According to RPBE//rev-vdW-DF2, the reaction SiHCl3* → SiHCl2* + Cl* on Si-terminated IrSi(011) (axes b < a < c) precovered with 2.5 CH2CHCH2 per nm² (1.57 nm² cell) (remark: the barrier may be too high, as the path starts above the reactants' lowest state; the layer rearranges into a higher form than its reference, and a lower one may exist; the saddle is mainly another motion than the bond's breaking; further bonds break past the saddle) has a reverse barrier referenced to the products adsorbed separately of 1.44 eV and an E_a,app (from the gas-phase reactant) of 1.51 eV.
According to rev-vdW-DF2, the reaction SiH3Cl* → SiH3* + Cl* on Co/Si-terminated CoSi(100) precovered with 1.9 (Cp) per nm² (1.56 nm² cell) (remark: this method missed its lab check on clean surfaces' barriers; the barrier may be too high, as the path starts above the reactants' lowest state) has a reverse barrier referenced to the products adsorbed separately of 0.68 eV and an E_a,app (from the gas-phase reactant) of -1.09 eV.
According to optB88-vdW//rev-vdW-DF2, the decomposition of surface-bound HCOOH to surface-bound CHOH and O on Ru(0001) with 4.9 coadsorbed C2H5 per nm² (1.02 nm² cell) (remark: the same calculation in rev-vdW-DF2 missed its lab check on clean surfaces' barriers; the layer rearranges into a higher form than its reference, and a lower one may exist; an adsorbed state may be short-lived; the layer has a lower arrangement that the search missed; the barrier may be too high, as the path starts above the reactants' lowest state; the search may have missed a lower arrangement of the layer) has a reverse barrier referenced to the products adsorbed separately of 1.52 eV.
At the optB88-vdW//rev-vdW-DF2 level, the reaction SiH2Cl2* → SiH2Cl* + Cl* on Ni/Si-terminated NiSi(111) precovered with 1.9 (Cp) per nm² (1.54 nm² cell) (remark: the same calculation in rev-vdW-DF2 missed its lab check on clean surfaces' barriers; getting through the layer probably has a higher barrier; only an estimate, as no saddle converged) shows a reverse barrier referenced to the products adsorbed separately of 1.68 eV and an E_a,app (from the gas-phase reactant) of -0.40 eV.
At the RPBE//rev-vdW-DF2 level, BH3* dissociation into BH2* + H* on the Mo(110) surface at an acac coverage of 2.3 nm⁻² (1.75 nm² cell, acac: acetylacetonate) (remark: the layer rearranges into a higher form than its reference, and a lower one may exist; the layer has a lower arrangement that the search missed; the barrier may be too high, as the path starts above the reactants' lowest state) shows a reverse barrier referenced to the products adsorbed separately of 0.31 eV.
At the optB88-vdW//rev-vdW-DF2 level, the dissociation of adsorbed H2 into 2 H adatoms on Rh(211) with CH2CHCH2 preadsorbed at 2.8 nm⁻² (1.07 nm² cell) (remark: the same calculation in rev-vdW-DF2 missed its lab check on clean surfaces' barriers; the barrier may be too high, as the path starts above the reactants' lowest state) shows a reverse barrier referenced to the products adsorbed separately of 0.84 eV, an E_a,app (from the gas-phase reactant) of 0.10 eV and a transition-state energy relative to that on the clean surface, both referenced to the gas phase of 0.60 eV.
At the optB88-vdW//rev-vdW-DF2 level, the decomposition of SiH3Cl* to SiH2Cl* + H* over silicon-terminated tetragonal MoSi2(112) with preadsorbed fluorine (16.9 atoms/nm²) (1.24 nm² cell) (remark: the same calculation in rev-vdW-DF2 missed its lab check on clean surfaces' barriers; the surface itself rearranges; the layer rearranges into a higher form than its reference, and a lower one may exist; the layer has a lower arrangement that the search missed; may include a further rebuilding of the surface) shows a reverse barrier referenced to the products adsorbed separately of 0.86 eV.
According to RPBE//rev-vdW-DF2, Si3H8* → SiH3SiH2SiH2* + H* over Si-terminated NiSi2(111) in the presence of 1.7 PF3 per nm² (1.15 nm² cell) (remark: an adsorbed state may be short-lived; only an estimate, as no saddle converged) has a reverse barrier referenced to the products adsorbed separately of 1.56 eV.
According to optB88-vdW//rev-vdW-DF2, the reaction dmap* → CH3N(CH3)CH2C(CH3)O* + H* on Ni-terminated δ-Ni2Si(100) (axes b < a < c) precovered with 15.3 Si per nm² (1.05 nm² cell, dmap: 1-dimethylamino-2-propoxide) (remark: the same calculation in rev-vdW-DF2 missed its lab check on clean surfaces' barriers; the surface itself rearranges; a structure isn't fully relaxed) has a reverse barrier referenced to the products adsorbed separately of 2.04 eV.
According to optB88-vdW//rev-vdW-DF2, the reaction SiH2Cl2* → SiH2Cl* + Cl* on Si-terminated C54-TiSi2(111) precovered with 5.9 I per nm² (1.36 nm² cell) (remark: the same calculation in rev-vdW-DF2 missed its lab check on clean surfaces' barriers; the surface itself rearranges; the layer has a lower arrangement that the search missed; counts from the reactant's rearranged layer; the saddle is mainly another motion than the bond's breaking) has a reverse barrier referenced to the products adsorbed separately of 1.16 eV.
At the optB88-vdW//rev-vdW-DF2 level, H2* → 2 H* on the (112) facet of tetragonal WSi2, Si-terminated and precovered with 9.6 Cl per nm² (1.24 nm² cell) (remark: the same calculation in rev-vdW-DF2 missed its lab check on clean surfaces' barriers; the surface itself rearranges; the layer rearranges into a lower form than its reference; the barrier may be far too high, as the path may not begin at the reactant's lowest pose; the saddle has no imaginary mode on a rigid slab; counts from the reactant's rearranged layer; the search may have missed a lower arrangement of the layer; may include a further rebuilding of the surface; DFT didn't follow the whole path) shows a reverse barrier referenced to the products adsorbed separately of 0.81 eV.
At the r2SCAN+rVV10//rev-vdW-DF2 level, the surface reaction CH2CHCH(ads) → CH2CCH(ads) + H(ads) on Al/Rh-terminated RhAl(110) initially covered with Al(CH3) at 5.9 per nm² (1.01 nm² cell) (remark: the same calculation in rev-vdW-DF2 missed its lab check on clean surfaces' barriers; an adsorbed state may be short-lived; the barrier may be far too high, as the path may not begin at the reactant's lowest pose; the layer rearranges into a higher form than its reference, and a lower one may exist; only an estimate, as no saddle converged) shows a reverse barrier referenced to the products adsorbed separately of 1.05 eV.
At the rev-vdW-DF2 level, the decomposition of surface-bound CH3CH2I to surface-bound CH3CHI and H on Ir(111) with 7.8 coadsorbed CO per nm² (1.03 nm² cell) (remark: this method missed its lab check on clean surfaces' barriers; the layer rearranges into a higher form than its reference, and a lower one may exist; an adsorbed state may be short-lived; the barrier may be too high, as the path starts above the reactants' lowest state) shows a reverse barrier referenced to the products adsorbed separately of 1.18 eV.